Relaxed structures from a DFT study of Cl on C's site at the Si core of the basal 90° Shockley partial in SiC (P63mc)

They can include metastable forms and reference structures, such as a clean host or a free molecule. Learned potentials proposed many of the starting structures, and made any amorphous part.

The defect in the dipole's cell (C447ClSi448, charge +3), relaxed in r2SCAN:
896
Lattice="19.5527 -20.1928 -1.5565 17.7566 20.1928 1.5522 0 0 12.3107" pbc="T T T"
Si 8.974 -2.386 -0.184
C 8.891 -5.503 -0.062
C 17.586 -17.961 -0.011
Si 19.381 -17.339 -0.007
C 19.459 -15.447 -0.009
Si 15.948 -14.787 -0.008
Si 21.248 -14.825 -0.011
C 15.973 -12.901 -0.009
C 21.285 -12.921 -0.013
Si 14.208 -12.269 -0.009
Si 19.513 -12.289 -0.011
Si 24.854 -12.324 -0.021
C 14.205 -10.399 -0.011
C 19.521 -10.395 -0.011
C 24.865 -10.405 -0.016
Si 12.429 -9.787 -0.012
Si 17.74 -9.765 -0.01
Si 23.076 -9.777 -0.014
Si 28.442 -9.79 -0.018
C 12.411 -7.915 -0.018
C 17.719 -7.871 -0.01
C 23.063 -7.858 -0.012
C 28.45 -7.85 -0.013
Si 8.884 -7.351 -0.034
Si 14.168 -7.281 -0.011
Si 24.837 -7.27 -0.013
Si 19.482 -7.245 -0.01
Si 30.249 -7.223 -0.02
C 14.128 -5.404 -0.009
C 19.431 -5.35 -0.01
C 24.817 -5.316 -0.012
C 30.269 -5.285 -0.024
Si 26.633 -5.025 0.005
Si 10.643 -4.886 -0.019
Si 5.413 -4.811 -0.02
Si 15.867 -4.747 -0.007
Si 21.185 -4.713 -0.012
Si 32.104 -4.69 -0.014
C 10.653 -3.055 -0.009
C 5.495 -2.926 -0.018
C 15.768 -2.855 0
C 21.066 -2.808 -0.014
C 32.173 -2.78 -0.018
Si 13.98 -2.252 0.003
Si 3.797 -2.238 0.012
Si 19.229 -2.189 -0.007
Si 30.416 -2.081 -0.028
Si 24.151 -1.997 -0.023
C 13.78 -0.365 0.027
C 19.042 -0.306 -0.003
C 36.019 -0.301 -0.003
Cl 26.571 -2.696 0.111
C 4.06 -0.345 0.072
Si 5.937 0.242 0.124
Si 11.986 0.229 0.071
Si 27.179 0.533 0.39
Si 9.405 0.203 1.201
C 8.074 -3.028 1.363
Si 25.069 0.544 1.418
C 8.968 2.095 1.413
C 20.238 -17.978 1.535
C 22.123 -15.466 1.53
C 16.812 -15.428 1.53
Si 23.923 -14.857 1.522
Si 18.591 -14.805 1.529
C 13.328 -12.877 1.531
C 18.625 -12.91 1.528
C 23.955 -12.942 1.521
Si 16.859 -12.278 1.528
Si 22.179 -12.303 1.526
C 11.55 -10.408 1.528
C 16.86 -10.395 1.528
C 22.19 -10.397 1.528
C 27.543 -10.416 1.522
Si 9.773 -9.803 1.526
Si 15.083 -9.773 1.528
Si 20.404 -9.767 1.528
Si 25.761 -9.782 1.526
C 9.765 -7.942 1.513
C 15.062 -7.891 1.526
C 20.388 -7.862 1.529
C 25.764 -7.846 1.528
Si 11.528 -7.323 1.527
Si 16.819 -7.256 1.529
Si 27.565 -7.261 1.547
Si 22.157 -7.237 1.531
C 6.259 -5.455 1.517
C 11.508 -5.463 1.53
C 16.769 -5.37 1.531
C 22.115 -5.332 1.526
Si 8.031 -4.876 1.458
Si 13.238 -4.785 1.53
Si 18.516 -4.726 1.531
Si 23.876 -4.697 1.537
Si 29.418 -4.68 1.536
C 2.895 -2.87 1.542
C 13.165 -2.895 1.541
C 18.402 -2.831 1.535
C 23.743 -2.785 1.544
Si 6.376 -2.358 1.527
Si 11.393 -2.31 1.526
Si 16.593 -2.213 1.542
Si 33.146 -2.166 1.527
C 21.672 -0.281 1.532
C 33.37 -0.276 1.506
Si 19.861 0.343 1.544
Si 35.18 0.343 1.527
Si 29.975 0.437 1.543
C 19.717 2.229 1.543
Si 5.187 2.793 1.544
Si 10.752 2.755 1.515
Si 16.146 2.826 1.546
Si 21.453 2.885 1.547
C 5.251 4.696 1.535
C 10.689 4.659 1.53
C 16.066 4.715 1.543
C 21.393 4.758 1.548
C 31.927 4.787 1.547
Si 7.059 5.3 1.508
Si 12.47 5.313 1.539
Si 17.834 5.361 1.544
C 7.079 7.226 1.526
C 12.447 7.225 1.54
C 17.799 7.254 1.544
C 23.12 7.285 1.55
C 28.427 7.325 1.546
Si 10.66 7.843 1.537
Si 16.014 7.871 1.543
Si 21.341 7.893 1.546
C 10.664 9.766 1.54
C 16.01 9.766 1.544
C 21.331 9.767 1.544
C 26.645 9.778 1.541
Si 14.236 10.399 1.543
Si 19.561 10.399 1.544
Si 24.868 10.387 1.542
C 14.256 12.309 1.546
C 19.575 12.288 1.545
C 24.867 12.251 1.536
Si 16.05 12.929 1.546
Si 21.352 12.901 1.543
C 16.103 14.825 1.549
C 21.393 14.781 1.544
Si 17.904 15.451 1.55
C 27.573 -5.301 1.552
C 29.523 -2.768 1.553
Si 21.851 -2.159 1.553
C 11.154 -0.42 1.592
C 1.351 -0.315 1.552
C 16.384 -0.328 1.559
Si 3.16 0.303 1.569
Si 14.559 0.288 1.583
C 3.358 2.195 1.552
C 14.379 2.18 1.55
C 30.097 2.306 1.569
C 24.915 2.383 1.554
Si 31.878 2.911 1.551
Si 26.667 3.002 1.613
C 26.667 4.847 1.578
Si 23.143 5.412 1.555
Si 28.43 5.467 1.553
Si 26.652 7.922 1.551
C 18.014 17.347 1.556
Si 16.273 17.998 1.552
C 6.748 -0.522 1.758
C 28.195 -0.187 1.795
Si 27.947 -1.972 1.985
C 8.278 -0.527 2.472
Si 8.809 -2.358 2.906
Si 8.883 -7.338 3.047
C 8.879 -5.479 3.021
Si 10.617 -4.83 3.05
Si 24.67 -2.092 3.047
C 24.405 -0.23 3
C 30.841 -0.237 3.032
Si 7.944 2.715 2.971
C 7.956 4.64 3.026
C 17.583 -17.961 3.07
Si 19.378 -17.338 3.072
C 19.457 -15.446 3.069
Si 15.957 -14.775 3.07
Si 21.246 -14.824 3.067
C 15.979 -12.893 3.069
C 21.284 -12.92 3.065
Si 14.211 -12.271 3.071
Si 19.512 -12.288 3.067
Si 24.856 -12.323 3.058
C 14.207 -10.401 3.068
C 19.52 -10.394 3.067
C 24.867 -10.404 3.064
Si 12.432 -9.791 3.066
Si 17.739 -9.766 3.068
Si 23.083 -9.765 3.065
Si 28.441 -9.784 3.068
C 12.418 -7.925 3.061
C 17.718 -7.873 3.068
C 23.078 -7.844 3.065
C 28.454 -7.846 3.082
Si 14.17 -7.282 3.064
Si 19.482 -7.245 3.069
Si 24.857 -7.213 3.068
Si 30.251 -7.221 3.077
C 14.131 -5.405 3.064
C 19.431 -5.352 3.069
C 24.837 -5.279 3.061
C 30.272 -5.294 3.085
Si 5.414 -4.817 3.066
Si 15.867 -4.745 3.071
Si 21.186 -4.714 3.072
Si 32.112 -4.705 3.077
Si 26.627 -4.64 3.08
C 5.5 -2.94 3.073
C 10.575 -2.936 3.056
C 15.765 -2.852 3.078
C 21.058 -2.818 3.082
C 32.223 -2.807 3.087
C 26.6 -2.68 3.08
Si 3.792 -2.247 3.081
Si 13.971 -2.246 3.085
Si 19.232 -2.193 3.079
Si 30.502 -2.097 3.109
C 13.694 -0.364 3.14
C 3.977 -0.349 3.111
C 19.034 -0.312 3.075
C 36.01 -0.3 3.078
Si 5.77 0.239 3.147
Si 0.517 0.323 3.095
Si 17.23 0.317 3.087
Si 22.531 0.377 3.054
Si 32.593 0.376 3.062
C 6.072 2.131 3.068
C 11.661 2.12 3.086
C 17.065 2.208 3.083
C 22.351 2.253 3.081
C 32.721 2.263 3.083
Si 2.495 2.83 3.094
Si 13.449 2.783 3.09
Si 18.814 2.853 3.082
Si 24.066 2.94 3.106
Si 34.501 2.879 3.081
Si 29.29 3.021 3.105
C 13.377 4.682 3.08
C 18.739 4.735 3.082
C 24.031 4.802 3.103
C 29.304 4.861 3.089
Si 9.761 5.273 3.065
Si 15.155 5.337 3.083
Si 20.495 5.383 3.086
Si 31.078 5.448 3.087
Si 25.782 5.453 3.112
C 9.761 7.205 3.074
C 15.124 7.24 3.082
C 20.464 7.266 3.085
C 25.771 7.313 3.094
Si 7.981 7.848 3.069
Si 13.336 7.857 3.081
Si 18.683 7.883 3.083
Si 23.994 7.91 3.088
Si 29.312 7.926 3.085
C 13.336 9.767 3.082
C 18.675 9.767 3.083
C 23.985 9.771 3.082
Si 11.561 10.409 3.08
Si 16.903 10.4 3.083
Si 22.213 10.394 3.083
C 11.574 12.342 3.083
C 16.923 12.299 3.084
C 22.219 12.272 3.081
Si 13.379 12.946 3.083
Si 18.707 12.919 3.085
Si 23.993 12.87 3.075
C 18.759 14.809 3.087
C 13.419 14.852 3.084
Si 20.547 15.428 3.085
Si 15.239 15.467 3.087
C 15.341 17.367 3.088
Si 18.923 17.981 3.096
Si 11.815 0.22 3.188
C 27.533 2.397 3.164
Si 27.894 0.619 3.509
Si 8.341 0.212 4.293
C 8.06 -3.007 4.496
Si 29.997 0.559 4.495
C 8.798 2.081 4.503
C 20.237 -17.976 4.609
C 22.122 -15.464 4.604
C 16.809 -15.431 4.609
Si 23.922 -14.854 4.597
Si 18.59 -14.807 4.609
C 13.324 -12.886 4.61
C 18.625 -12.911 4.607
C 23.955 -12.94 4.597
Si 16.859 -12.278 4.608
Si 22.179 -12.299 4.602
C 11.551 -10.408 4.606
C 16.86 -10.395 4.608
C 22.192 -10.393 4.603
C 27.54 -10.415 4.599
Si 9.773 -9.804 4.601
Si 15.083 -9.772 4.607
Si 20.407 -9.763 4.605
Si 25.762 -9.766 4.602
C 9.766 -7.944 4.585
C 15.061 -7.889 4.605
C 20.393 -7.858 4.606
C 25.764 -7.83 4.604
Si 11.527 -7.321 4.591
Si 16.819 -7.256 4.607
Si 22.165 -7.228 4.606
Si 27.549 -7.195 4.614
C 6.26 -5.462 4.598
C 11.506 -5.457 4.583
C 16.768 -5.37 4.608
C 22.127 -5.323 4.604
C 27.542 -5.246 4.618
Si 8.022 -4.867 4.557
Si 13.244 -4.797 4.604
Si 18.516 -4.726 4.61
Si 23.897 -4.67 4.606
Si 29.353 -4.614 4.609
C 2.898 -2.865 4.622
C 13.178 -2.917 4.613
C 18.4 -2.833 4.615
C 23.815 -2.764 4.587
C 29.351 -2.622 4.603
Si 11.411 -2.364 4.626
Si 6.38 -2.299 4.609
Si 16.596 -2.214 4.618
Si 21.935 -2.164 4.603
Si 33.164 -2.169 4.62
C 1.366 -0.316 4.643
C 16.398 -0.329 4.624
C 21.687 -0.289 4.579
C 33.376 -0.278 4.614
Si 14.585 0.289 4.641
Si 19.876 0.337 4.603
Si 35.179 0.343 4.622
Si 25.113 0.402 4.606
C 3.372 2.189 4.636
C 14.395 2.182 4.623
C 19.716 2.224 4.617
C 24.959 2.289 4.636
C 30.153 2.402 4.631
Si 10.682 2.682 4.599
Si 5.207 2.779 4.628
Si 16.154 2.829 4.622
Si 21.454 2.875 4.62
Si 31.907 2.95 4.625
C 10.656 4.619 4.61
C 5.258 4.686 4.616
C 16.071 4.717 4.62
C 21.393 4.754 4.623
C 31.946 4.815 4.623
Si 7.066 5.287 4.588
Si 12.453 5.293 4.616
Si 17.837 5.362 4.622
Si 23.138 5.424 4.631
Si 28.428 5.459 4.638
C 7.082 7.219 4.604
C 12.439 7.215 4.618
C 17.801 7.254 4.622
C 23.116 7.292 4.627
C 28.427 7.32 4.627
Si 10.657 7.845 4.614
Si 16.016 7.872 4.621
Si 21.34 7.896 4.624
Si 26.652 7.921 4.63
C 10.664 9.768 4.618
C 16.01 9.767 4.621
C 21.33 9.769 4.622
C 26.644 9.776 4.618
Si 14.236 10.402 4.621
Si 19.56 10.399 4.622
Si 24.869 10.388 4.619
C 14.256 12.312 4.622
C 19.575 12.288 4.623
C 24.868 12.256 4.613
Si 16.05 12.93 4.623
Si 21.351 12.9 4.621
C 16.103 14.826 4.626
C 21.393 14.78 4.622
Si 17.904 15.452 4.627
C 18.013 17.35 4.633
Si 16.271 17.998 4.632
Si 27.389 -2.046 4.716
C 6.596 -0.403 4.688
Si 3.188 0.298 4.668
Si 26.666 2.994 4.688
C 26.663 4.842 4.657
C 11.022 -0.533 4.836
C 26.892 -0.227 4.813
C 9.482 -0.555 5.514
Si 8.974 -2.386 5.971
C 17.586 -17.962 6.145
Si 19.38 -17.339 6.149
C 19.459 -15.447 6.147
Si 15.945 -14.79 6.147
Si 21.248 -14.825 6.145
C 15.972 -12.902 6.146
C 21.285 -12.92 6.142
Si 14.208 -12.27 6.146
Si 19.513 -12.288 6.144
Si 24.854 -12.318 6.134
C 14.205 -10.399 6.145
C 19.521 -10.394 6.144
C 24.867 -10.399 6.139
Si 12.429 -9.787 6.144
Si 17.741 -9.765 6.145
Si 23.083 -9.762 6.142
Si 28.439 -9.774 6.137
C 12.411 -7.915 6.138
C 17.72 -7.871 6.145
C 23.077 -7.844 6.143
C 28.448 -7.835 6.142
Si 8.884 -7.351 6.122
Si 14.168 -7.281 6.144
Si 19.485 -7.242 6.145
Si 24.855 -7.208 6.143
Si 30.244 -7.215 6.135
C 8.89 -5.504 6.093
C 14.127 -5.405 6.146
C 19.434 -5.349 6.145
C 24.831 -5.286 6.146
C 30.269 -5.289 6.131
Si 10.643 -4.886 6.137
Si 5.413 -4.811 6.135
Si 15.867 -4.747 6.148
Si 21.192 -4.707 6.143
Si 32.098 -4.691 6.143
C 10.652 -3.055 6.147
C 5.495 -2.926 6.137
C 21.083 -2.81 6.139
C 32.178 -2.782 6.138
Si 19.25 -2.193 6.147
Si 30.405 -2.099 6.128
C 24.228 -0.259 6.103
C 30.657 -0.212 6.088
Si 22.479 0.361 6.129
Si 32.521 0.382 6.132
C 11.688 2.122 6.141
Si 7.955 2.719 6.09
C 7.96 4.644 6.125
Si 9.761 5.277 6.144
Si 7.98 7.851 6.146
Si 26.619 -4.633 6.18
C 15.766 -2.856 6.155
C 26.562 -2.693 6.248
Si 13.979 -2.252 6.158
Si 3.797 -2.238 6.167
Si 24.63 -2.107 6.161
C 13.779 -0.365 6.182
C 4.06 -0.345 6.228
C 19.049 -0.31 6.152
C 36.022 -0.302 6.154
Si 11.985 0.229 6.226
Si 0.512 0.325 6.17
Si 17.228 0.316 6.165
C 6.102 2.14 6.184
C 17.064 2.207 6.163
C 22.344 2.249 6.153
C 32.707 2.261 6.161
C 27.518 2.358 6.235
Si 2.492 2.833 6.168
Si 13.461 2.795 6.153
Si 18.817 2.848 6.159
Si 24.059 2.944 6.158
Si 34.494 2.874 6.162
Si 29.275 2.961 6.183
C 13.382 4.689 6.155
C 18.74 4.732 6.16
C 24.028 4.805 6.163
C 29.295 4.825 6.174
Si 15.158 5.34 6.157
Si 20.497 5.379 6.162
Si 31.069 5.434 6.164
Si 25.78 5.454 6.187
C 9.761 7.209 6.151
C 15.125 7.242 6.158
C 20.464 7.264 6.163
C 25.77 7.314 6.172
Si 13.337 7.856 6.156
Si 18.684 7.882 6.161
Si 23.994 7.909 6.166
Si 29.312 7.927 6.163
C 13.338 9.765 6.158
C 18.675 9.767 6.161
C 23.985 9.772 6.159
Si 11.563 10.405 6.159
Si 16.903 10.4 6.161
Si 22.213 10.394 6.16
C 11.582 12.329 6.163
C 16.923 12.299 6.162
C 22.219 12.271 6.159
Si 13.382 12.943 6.165
Si 18.707 12.92 6.162
Si 23.993 12.868 6.154
C 13.427 14.846 6.169
C 18.759 14.81 6.165
Si 20.547 15.431 6.164
Si 15.242 15.465 6.168
C 15.354 17.364 6.173
Si 18.925 17.981 6.176
Si 5.937 0.242 6.279
Si 27.166 0.553 6.541
Si 9.404 0.203 7.357
C 8.074 -3.028 7.519
Si 8.031 -4.876 7.613
Si 25.072 0.544 7.556
C 8.968 2.095 7.569
C 20.237 -17.978 7.69
C 22.123 -15.466 7.685
C 16.81 -15.43 7.685
Si 23.923 -14.856 7.676
Si 18.59 -14.806 7.684
C 13.327 -12.879 7.686
C 18.625 -12.91 7.683
C 23.955 -12.941 7.675
Si 16.858 -12.279 7.683
Si 22.179 -12.3 7.68
C 11.55 -10.409 7.684
C 16.86 -10.396 7.682
C 22.191 -10.394 7.68
C 27.541 -10.414 7.673
Si 9.773 -9.804 7.681
Si 15.083 -9.774 7.683
Si 20.406 -9.765 7.682
Si 25.762 -9.767 7.677
C 9.765 -7.942 7.668
C 15.062 -7.892 7.681
C 20.391 -7.861 7.684
C 25.765 -7.834 7.681
Si 11.528 -7.323 7.682
Si 16.819 -7.256 7.683
Si 22.162 -7.232 7.681
Si 27.553 -7.205 7.68
C 6.259 -5.456 7.672
C 11.508 -5.463 7.685
C 16.769 -5.37 7.686
C 22.117 -5.33 7.683
C 27.564 -5.274 7.695
Si 13.238 -4.785 7.685
Si 18.516 -4.726 7.683
Si 23.883 -4.68 7.677
Si 29.398 -4.663 7.68
C 2.896 -2.87 7.698
C 13.164 -2.895 7.697
C 18.4 -2.833 7.682
C 23.772 -2.782 7.684
C 29.469 -2.76 7.681
Si 6.376 -2.358 7.682
Si 11.392 -2.31 7.681
Si 16.594 -2.214 7.693
Si 21.921 -2.168 7.678
Si 33.143 -2.169 7.68
Si 27.688 -2.092 7.716
C 11.153 -0.421 7.747
C 1.352 -0.316 7.709
C 16.384 -0.329 7.711
C 21.686 -0.29 7.684
C 33.372 -0.278 7.661
Si 3.16 0.302 7.725
Si 14.56 0.287 7.737
Si 19.877 0.337 7.693
Si 35.179 0.342 7.683
Si 29.944 0.408 7.682
C 3.358 2.195 7.707
C 14.379 2.18 7.705
C 19.721 2.224 7.698
C 30.088 2.293 7.72
C 24.91 2.388 7.711
Si 5.187 2.794 7.7
Si 10.752 2.755 7.67
Si 16.146 2.826 7.7
Si 21.46 2.875 7.695
Si 31.87 2.903 7.703
C 5.251 4.696 7.691
C 10.689 4.659 7.686
C 16.066 4.715 7.698
C 21.395 4.753 7.702
C 31.924 4.783 7.702
C 26.666 4.851 7.735
Si 7.059 5.301 7.663
Si 12.47 5.314 7.694
Si 17.834 5.36 7.698
Si 23.144 5.411 7.71
Si 28.428 5.468 7.708
C 7.079 7.227 7.681
C 12.446 7.227 7.695
C 17.799 7.253 7.699
C 23.12 7.284 7.706
C 28.427 7.326 7.701
Si 10.658 7.847 7.692
Si 16.015 7.871 7.698
Si 21.342 7.893 7.701
Si 26.652 7.922 7.708
C 10.662 9.771 7.695
C 16.011 9.766 7.699
C 21.331 9.767 7.699
C 26.645 9.778 7.697
Si 14.236 10.399 7.699
Si 19.561 10.399 7.7
Si 24.868 10.387 7.697
C 14.258 12.308 7.702
C 19.575 12.288 7.701
C 24.867 12.251 7.692
Si 16.05 12.928 7.702
Si 21.352 12.901 7.698
C 16.104 14.824 7.705
C 21.393 14.781 7.699
Si 17.904 15.45 7.706
C 18.016 17.347 7.713
Si 16.277 17.997 7.711
Si 26.66 3.006 7.761
C 6.748 -0.522 7.914
C 28.164 -0.239 7.897
C 8.278 -0.527 8.627
Si 8.809 -2.358 9.062
Si 7.944 2.715 9.127
C 17.581 -17.961 9.224
Si 19.376 -17.338 9.226
C 19.456 -15.446 9.223
Si 15.956 -14.776 9.225
Si 21.245 -14.824 9.221
C 15.978 -12.895 9.224
C 21.283 -12.921 9.219
Si 14.21 -12.272 9.226
Si 19.512 -12.289 9.221
Si 24.856 -12.324 9.211
C 14.207 -10.402 9.224
C 19.52 -10.395 9.221
C 24.867 -10.405 9.214
Si 12.432 -9.791 9.222
Si 17.739 -9.767 9.222
Si 23.083 -9.767 9.218
Si 28.441 -9.786 9.211
C 12.418 -7.925 9.216
C 17.717 -7.873 9.223
C 23.076 -7.846 9.221
C 28.454 -7.849 9.213
Si 8.883 -7.338 9.202
Si 14.17 -7.282 9.219
Si 19.481 -7.246 9.221
Si 24.855 -7.217 9.215
Si 30.249 -7.22 9.225
C 8.879 -5.479 9.176
C 14.131 -5.405 9.219
C 19.429 -5.353 9.224
C 24.832 -5.286 9.219
C 30.269 -5.291 9.234
Si 5.414 -4.817 9.221
Si 10.617 -4.83 9.205
Si 15.867 -4.745 9.225
Si 21.184 -4.716 9.216
Si 32.108 -4.701 9.227
Si 26.621 -4.648 9.208
C 5.501 -2.94 9.229
C 10.575 -2.936 9.212
C 15.765 -2.852 9.231
C 21.052 -2.82 9.204
C 32.201 -2.804 9.232
C 26.577 -2.703 9.208
Si 3.792 -2.247 9.237
Si 13.971 -2.246 9.24
Si 19.229 -2.193 9.219
Si 24.665 -2.103 9.177
Si 30.462 -2.101 9.195
C 19.033 -0.312 9.223
C 36.009 -0.3 9.234
C 24.404 -0.237 9.154
C 30.83 -0.244 9.174
Si 17.229 0.317 9.238
Si 22.531 0.375 9.199
Si 32.583 0.371 9.21
C 6.072 2.131 9.223
C 11.661 2.121 9.241
C 17.065 2.208 9.236
C 22.351 2.252 9.24
C 32.717 2.259 9.236
Si 2.495 2.83 9.249
Si 13.449 2.783 9.244
Si 18.814 2.853 9.232
Si 34.497 2.877 9.235
C 7.956 4.64 9.181
C 13.377 4.682 9.235
C 18.739 4.735 9.236
C 29.302 4.856 9.243
Si 9.76 5.274 9.22
Si 15.155 5.337 9.237
Si 20.495 5.383 9.237
Si 31.076 5.444 9.24
C 9.76 7.206 9.229
C 15.124 7.24 9.237
C 20.464 7.266 9.239
Si 7.98 7.851 9.222
Si 13.336 7.857 9.236
Si 18.683 7.882 9.238
Si 23.994 7.909 9.244
Si 29.312 7.925 9.241
C 13.336 9.767 9.237
C 18.675 9.767 9.238
C 23.985 9.771 9.237
Si 11.561 10.411 9.234
Si 16.903 10.4 9.238
Si 22.213 10.394 9.238
C 11.575 12.342 9.237
C 16.923 12.298 9.24
C 22.219 12.271 9.237
Si 13.378 12.947 9.238
Si 18.707 12.919 9.24
Si 23.993 12.87 9.23
C 18.76 14.808 9.243
C 13.419 14.851 9.239
Si 20.547 15.428 9.241
Si 15.238 15.467 9.243
C 15.341 17.366 9.245
C 13.694 -0.364 9.294
C 3.977 -0.349 9.267
Si 5.771 0.239 9.302
Si 11.815 0.22 9.342
Si 0.516 0.323 9.251
C 27.529 2.388 9.312
Si 24.066 2.938 9.258
Si 29.288 3.015 9.253
C 24.032 4.801 9.262
Si 25.783 5.451 9.269
C 25.771 7.311 9.251
Si 18.923 17.981 9.252
Si 27.894 0.599 9.593
Si 8.341 0.212 10.449
Si 27.57 -1.943 10.546
Si 29.991 0.554 10.632
C 9.766 -7.944 10.741
Si 11.527 -7.32 10.746
Si 27.559 -7.259 10.745
C 11.507 -5.457 10.738
Si 8.023 -4.867 10.712
Si 23.883 -4.695 10.743
C 8.06 -3.007 10.652
C 23.76 -2.778 10.715
C 29.358 -2.624 10.748
Si 21.851 -2.157 10.727
C 21.67 -0.281 10.731
Si 25.11 0.397 10.737
C 8.798 2.081 10.658
Si 7.066 5.287 10.742
C 20.236 -17.977 10.764
C 22.122 -15.464 10.759
C 16.809 -15.431 10.764
Si 23.922 -14.855 10.751
Si 18.59 -14.807 10.764
C 13.324 -12.887 10.765
C 18.625 -12.911 10.762
C 23.955 -12.941 10.751
Si 16.859 -12.278 10.763
Si 22.178 -12.303 10.756
C 11.551 -10.409 10.761
C 16.86 -10.395 10.762
C 22.19 -10.397 10.757
C 27.542 -10.418 10.751
Si 9.774 -9.805 10.756
Si 15.083 -9.772 10.761
Si 20.405 -9.766 10.759
Si 25.76 -9.783 10.752
C 15.061 -7.889 10.76
C 20.389 -7.861 10.76
C 25.761 -7.848 10.756
Si 16.818 -7.256 10.761
Si 22.158 -7.237 10.756
C 6.26 -5.462 10.754
C 16.768 -5.37 10.764
C 22.119 -5.329 10.761
C 27.551 -5.286 10.753
Si 13.244 -4.796 10.759
Si 18.514 -4.726 10.762
Si 29.365 -4.632 10.756
C 2.898 -2.865 10.778
C 13.179 -2.917 10.768
C 18.4 -2.832 10.764
Si 11.411 -2.364 10.781
Si 6.38 -2.299 10.765
Si 16.594 -2.213 10.77
Si 33.151 -2.168 10.763
C 6.596 -0.403 10.844
C 1.366 -0.316 10.798
C 16.397 -0.328 10.778
C 33.368 -0.278 10.766
Si 3.188 0.298 10.824
Si 14.585 0.29 10.795
Si 19.858 0.343 10.752
Si 35.176 0.343 10.775
C 3.372 2.189 10.791
C 14.394 2.182 10.778
C 19.711 2.228 10.771
C 24.962 2.279 10.794
C 30.147 2.395 10.782
Si 10.682 2.682 10.754
Si 5.207 2.779 10.783
Si 16.153 2.829 10.775
Si 21.446 2.885 10.768
Si 31.904 2.946 10.777
Si 26.672 2.98 10.843
C 10.656 4.619 10.765
C 5.258 4.686 10.77
C 16.071 4.717 10.775
C 21.39 4.759 10.777
C 26.665 4.831 10.813
C 31.944 4.812 10.778
Si 12.453 5.293 10.771
Si 17.836 5.362 10.775
Si 23.137 5.424 10.785
Si 28.429 5.455 10.792
C 7.082 7.218 10.758
C 12.439 7.215 10.773
C 17.8 7.255 10.777
C 23.116 7.292 10.783
C 28.427 7.317 10.782
Si 10.657 7.845 10.768
Si 16.015 7.872 10.775
Si 21.339 7.896 10.779
Si 26.652 7.92 10.785
C 10.664 9.768 10.772
C 16.01 9.767 10.776
C 21.33 9.769 10.777
C 26.645 9.776 10.774
Si 14.236 10.402 10.775
Si 19.56 10.399 10.777
Si 24.87 10.388 10.775
C 14.256 12.312 10.777
C 19.575 12.288 10.778
C 24.869 12.256 10.769
Si 16.05 12.93 10.779
Si 21.351 12.9 10.777
C 16.102 14.826 10.781
C 21.393 14.779 10.778
Si 17.903 15.452 10.782
C 18.012 17.35 10.789
Si 16.269 17.998 10.786
C 11.023 -0.533 10.991
C 26.902 -0.25 10.96
C 9.482 -0.554 11.669
C 30.645 -0.203 12.246
Si 7.955 2.719 12.246
C 24.186 -0.208 12.254
Si 0.511 0.325 12.324
Si 17.221 0.318 12.321
Si 22.42 0.405 12.283
Si 32.523 0.385 12.285
C 6.102 2.14 12.339
C 11.688 2.122 12.297
C 17.062 2.208 12.318
C 22.332 2.271 12.309
C 32.706 2.263 12.315
Si 2.492 2.833 12.323
Si 13.461 2.795 12.308
Si 18.812 2.851 12.315
Si 24.061 2.945 12.314
Si 34.495 2.875 12.316
Si 29.28 2.956 12.338
C 7.96 4.644 12.28
C 13.382 4.689 12.311
C 18.738 4.734 12.316
C 24.028 4.803 12.318
C 29.295 4.82 12.329
Si 9.761 5.276 12.299
Si 15.158 5.34 12.312
Si 20.495 5.382 12.318
Si 31.069 5.432 12.319
Si 25.782 5.45 12.342
C 9.762 7.207 12.306
C 15.126 7.242 12.314
C 20.464 7.266 12.318
C 25.77 7.311 12.326
Si 7.981 7.847 12.3
Si 13.338 7.856 12.311
Si 18.683 7.882 12.316
Si 23.994 7.909 12.321
Si 29.312 7.926 12.318
C 13.338 9.765 12.313
C 18.675 9.767 12.316
C 23.985 9.771 12.315
Si 11.563 10.404 12.312
Si 16.903 10.4 12.316
Si 22.213 10.393 12.315
C 11.58 12.33 12.315
C 16.923 12.299 12.317
C 22.22 12.271 12.314
Si 13.382 12.944 12.318
Si 18.707 12.92 12.318
Si 23.994 12.868 12.309
C 13.425 14.848 12.322
C 18.759 14.81 12.32
Si 20.547 15.431 12.319
Si 15.241 15.466 12.321
C 15.345 17.365 12.326
Si 18.924 17.981 12.331
C 27.524 2.337 12.396
